Relaxed structures from a DFT study of these cases:
- interstitial He in Al (Fm-3m)
- a neutral Al vacancy in Al (Fm-3m)
- He trapped at a vacancy in Al (Fm-3m)
- He migration by the interstitial mechanism in Al (Fm-3m)

They can include metastable forms, forms that only their symmetry keeps from distorting, and reference structures, such as a clean host or a free molecule. Many lattices were held, and may come from another functional. Learned potentials proposed many of the starting structures, and made any amorphous part.

A supercell (108 Al and 1 He atoms), relaxed in r2SCAN:
109
Lattice="0 0 11.9586 11.9586 0 0 0 11.9586 0" pbc="T T T"
Al 0.016 0.016 0.015
Al 3.969 0.018 0.019
Al 0.017 3.97 0.016
Al 3.966 3.967 0.021
He 2.04 2.017 1.998
Al 4.204 1.992 1.986
Al 7.974 1.993 1.994
Al 11.784 1.991 1.995
Al 6.016 4.014 1.994
Al 9.939 4.008 1.994
Al 1.985 4.194 1.988
Al 4.012 6.013 1.994
Al 7.975 5.995 1.994
Al 11.931 6.014 1.994
Al 1.993 7.973 1.994
Al 5.996 7.974 1.994
Al 9.95 7.974 1.995
Al 4.01 9.937 1.994
Al 11.935 9.937 1.994
Al 7.975 9.951 1.995
Al 1.991 11.772 1.994
Al 6.016 11.931 1.994
Al 9.94 11.937 1.994
Al 0.013 0.012 3.973
Al 3.968 0.023 3.967
Al 6.014 1.993 4.014
Al 9.938 1.993 4.009
Al 0.019 3.971 3.97
Al 3.963 3.962 3.963
Al 7.975 3.989 3.989
Al 1.993 6.011 4.013
Al 5.981 5.981 3.997
Al 9.962 5.983 3.997
Al 3.989 7.974 3.989
Al 7.971 7.972 3.997
Al 11.957 7.974 3.99
Al 1.993 9.937 4.01
Al 5.981 9.963 3.997
Al 9.96 9.961 3.998
Al 7.975 11.957 3.99
Al 1.981 1.986 4.187
Al 4.011 1.993 6.009
Al 7.974 1.993 5.995
Al 11.931 1.992 6.013
Al 1.993 4.012 6.01
Al 5.981 3.995 5.982
Al 9.963 3.996 5.983
Al 3.995 5.981 5.982
Al 7.971 5.979 5.979
Al 11.949 5.983 5.984
Al 1.994 7.973 5.995
Al 5.978 7.972 5.979
Al 9.966 7.972 5.98
Al 3.995 9.964 5.981
Al 7.971 9.966 5.98
Al 11.948 9.961 5.984
Al 1.992 11.932 6.013
Al 5.982 11.949 5.984
Al 9.961 11.949 5.984
Al 1.994 1.994 7.972
Al 5.995 1.994 7.972
Al 9.95 1.993 7.974
Al 3.989 3.989 7.972
Al 7.971 3.996 7.973
Al 11.956 3.989 7.973
Al 1.993 5.996 7.972
Al 5.978 5.979 7.973
Al 9.966 5.979 7.974
Al 3.996 7.972 7.972
Al 7.973 7.973 7.974
Al 11.95 7.972 7.974
Al 1.994 9.95 7.974
Al 5.978 9.966 7.973
Al 9.966 9.967 7.974
Al 3.989 11.956 7.973
Al 7.972 11.95 7.974
Al 11.956 11.956 7.974
Al 4.011 1.993 9.933
Al 11.934 1.993 9.936
Al 1.993 4.012 9.934
Al 1.993 11.934 9.935
Al 7.976 1.994 9.95
Al 5.981 3.995 9.964
Al 9.962 3.996 9.963
Al 3.995 5.982 9.964
Al 7.971 5.979 9.967
Al 11.949 5.983 9.963
Al 1.994 7.974 9.95
Al 5.979 7.972 9.967
Al 9.966 7.973 9.967
Al 3.996 9.963 9.964
Al 7.972 9.967 9.967
Al 11.949 9.961 9.963
Al 5.982 11.949 9.963
Al 9.962 11.949 9.963
Al 1.991 1.992 11.764
Al 6.018 1.993 11.93
Al 9.94 1.993 11.938
Al 1.992 6.015 11.931
Al 1.992 9.937 11.936
Al 7.975 3.989 11.957
Al 5.981 5.981 11.951
Al 9.962 5.982 11.95
Al 3.989 7.974 11.957
Al 7.972 7.973 11.951
Al 11.956 7.975 11.957
Al 5.981 9.962 11.951
Al 9.962 9.962 11.95
Al 7.976 11.956 11.957

A supercell (108 Al and 1 He atoms), relaxed in r2SCAN:
109
Lattice="0 0 11.9586 11.9586 0 0 0 11.9586 0" pbc="T T T"
Al 0.01 0.01 0.011
Al 2.006 2.006 0.022
Al 9.963 1.992 0.005
Al 3.971 3.971 0.025
Al 7.972 3.987 0.006
Al 5.968 5.968 0.013
Al 3.987 7.973 0.005
Al 7.969 7.968 0.002
Al 1.991 9.963 0.005
Al 9.968 9.968 0.002
Al 4.214 1.76 1.759
Al 1.765 4.211 1.763
Al 2.007 0.022 2.007
Al 9.963 0.002 1.992
Al 0.023 2.005 2.007
Al 7.968 1.994 1.995
Al 5.954 3.97 2.011
Al 9.969 3.984 1.995
Al 3.972 5.954 2.009
Al 7.974 5.975 1.993
Al 11.877 6.06 1.978
Al 1.995 7.967 1.996
Al 5.976 7.973 1.993
Al 9.947 7.989 1.99
Al 7.992 9.946 1.99
Al 0.004 9.963 1.993
Al 3.986 9.967 1.995
Al 6.063 11.875 1.978
He 3.005 2.99 3.01
Al 3.97 0.026 3.971
Al 7.973 0.003 3.988
Al 5.955 2.009 3.972
Al 9.968 1.993 3.986
Al 0.025 3.97 3.971
Al 7.97 3.986 3.987
Al 2.009 5.953 3.974
Al 9.966 5.975 3.988
Al 6.068 6.066 4.005
Al 0.004 7.972 3.988
Al 3.986 7.968 3.986
Al 7.992 7.992 3.992
Al 9.946 9.945 3.991
Al 1.994 9.968 3.986
Al 5.975 9.965 3.989
Al 11.872 11.872 4.004
Al 1.756 1.759 4.215
Al 4.222 4.225 4.221
Al 5.968 0.011 5.969
Al 3.971 2.01 5.953
Al 7.972 1.992 5.977
Al 2.009 3.969 5.954
Al 9.965 3.986 5.977
Al 0.011 5.966 5.969
Al 8.001 5.998 5.999
Al 1.992 7.973 5.976
Al 5.997 8 5.999
Al 9.97 7.968 5.979
Al 11.941 9.939 5.999
Al 3.987 9.965 5.976
Al 7.969 9.97 5.979
Al 9.938 11.94 5.998
Al 11.875 1.976 6.064
Al 6.065 4.004 6.066
Al 4.004 6.065 6.067
Al 1.976 11.875 6.063
Al 3.987 0.004 7.973
Al 7.968 0.001 7.97
Al 1.994 1.994 7.969
Al 5.974 1.992 7.974
Al 9.947 1.988 7.993
Al 0.004 3.987 7.974
Al 3.985 3.984 7.969
Al 7.991 3.989 7.993
Al 1.992 5.975 7.973
Al 5.998 5.997 8.001
Al 9.97 5.977 7.971
Al 0.001 7.968 7.97
Al 3.99 7.992 7.993
Al 7.978 7.978 7.98
Al 1.989 9.947 7.992
Al 5.978 9.969 7.97
Al 9.96 9.961 7.979
Al 11.941 11.94 8
Al 7.991 1.988 9.948
Al 9.946 3.989 9.948
Al 11.941 5.996 9.941
Al 1.989 7.99 9.948
Al 3.99 9.946 9.947
Al 5.997 11.94 9.939
Al 1.991 0.003 9.965
Al 9.969 -0.001 9.97
Al 0.003 1.992 9.965
Al 3.984 1.993 9.969
Al 1.993 3.985 9.968
Al 5.974 3.987 9.966
Al 3.987 5.975 9.965
Al 7.969 5.977 9.971
Al 5.978 7.969 9.971
Al 9.961 7.976 9.962
Al 0.001 9.968 9.97
Al 7.978 9.96 9.961
Al 6.063 1.975 11.876
Al 11.875 4.002 11.876
Al 9.94 5.996 11.942
Al 1.977 6.061 11.878
Al 11.941 7.997 11.942
Al 5.997 9.938 11.942
Al 4.002 11.872 11.875
Al 7.999 11.94 11.941

A supercell (107 Al and 1 He atoms), relaxed in r2SCAN:
108
Lattice="0 0 11.9586 11.9586 0 0 0 11.9586 0" pbc="T T T"
He 0 0 -0.001
Al 7.976 -0.001 0
Al 2.001 2.001 0.002
Al 5.979 1.991 0
Al 0 3.981 0
Al 3.985 3.983 0
Al 7.973 3.984 0
Al 1.992 5.978 0
Al 5.979 5.978 0
Al 9.967 5.978 0.001
Al 0 7.975 0
Al 3.985 7.972 0.001
Al 7.973 7.972 -0.001
Al 5.979 9.966 0
Al 9.955 9.956 0.002
Al 5.978 0 1.991
Al 3.997 1.996 1.997
Al 7.963 1.995 1.996
Al 11.956 2.002 2.002
Al 1.996 3.995 1.996
Al 5.98 3.99 1.996
Al 9.962 3.996 1.996
Al 0.001 5.978 1.992
Al 3.99 5.978 1.995
Al 7.968 5.98 1.995
Al 1.997 7.961 1.996
Al 5.979 7.967 1.995
Al 9.963 7.962 1.996
Al 0.003 9.956 2.002
Al 3.995 9.962 1.996
Al 7.96 9.961 1.997
Al 2.002 11.956 2.002
Al 9.955 11.957 2.002
Al 0.001 -0.001 3.982
Al 7.973 -0.001 3.985
Al 1.996 1.995 3.995
Al 5.981 1.994 3.99
Al 9.961 1.996 3.998
Al 0.001 3.984 3.985
Al 3.991 3.99 3.991
Al 7.968 3.99 3.991
Al 1.996 5.979 3.99
Al 5.98 5.979 3.987
Al 9.964 5.978 3.99
Al 0 7.972 3.985
Al 3.992 7.967 3.99
Al 7.969 7.967 3.991
Al 1.997 9.96 3.998
Al 5.978 9.963 3.99
Al 9.963 9.962 3.995
Al 3.985 11.957 3.985
Al 1.992 0 5.979
Al 5.979 -0.001 5.979
Al 9.967 -0.001 5.978
Al 0 1.99 5.979
Al 3.991 1.994 5.978
Al 7.968 1.994 5.981
Al 1.995 3.989 5.979
Al 5.98 3.987 5.979
Al 9.964 3.99 5.98
Al 0 5.978 5.979
Al 3.987 5.978 5.98
Al 7.972 5.979 5.979
Al 1.995 7.967 5.979
Al 5.98 7.971 5.979
Al 9.965 7.968 5.979
Al 0.001 9.966 5.979
Al 3.99 9.963 5.981
Al 7.969 9.963 5.978
Al -0.001 -0.001 7.976
Al 7.974 -0.001 7.973
Al 1.998 1.996 7.961
Al 5.978 1.994 7.968
Al 9.963 1.995 7.963
Al 0 3.984 7.973
Al 3.991 3.99 7.968
Al 7.968 3.99 7.968
Al 1.995 5.977 7.968
Al 5.98 5.979 7.972
Al 9.964 5.98 7.968
Al 0.001 7.972 7.973
Al 3.991 7.967 7.967
Al 7.968 7.967 7.968
Al 1.996 9.961 7.963
Al 5.981 9.963 7.968
Al 9.962 9.961 7.96
Al 3.985 11.957 7.974
Al 5.98 -0.001 9.967
Al 0.003 2.002 9.956
Al 3.994 1.995 9.963
Al 7.96 1.996 9.961
Al 1.997 3.996 9.963
Al 5.978 3.989 9.964
Al 9.962 3.996 9.961
Al 0 5.978 9.967
Al 3.991 5.98 9.964
Al 7.968 5.977 9.964
Al 1.997 7.961 9.962
Al 5.98 7.968 9.964
Al 9.961 7.96 9.962
Al 3.998 9.96 9.961
Al 7.963 9.962 9.962
Al 11.955 9.954 9.956
Al 2.003 11.956 9.956
Al 9.955 11.957 9.956
Al 9.955 2.002 11.956
Al 2.002 9.955 11.955
Al 3.982 11.957 11.957
